Calculated properties

Cu4SiGeS4Te2 (Cm, no. 8) | DFT-HSE06 (remark: doubtful: it includes the strain energy of another functional's geometry) | mixing enthalpy with respect to Imm2 Cu2GeS2Te and Imm2 Cu2SiS2Te: 0.352 meV atom⁻¹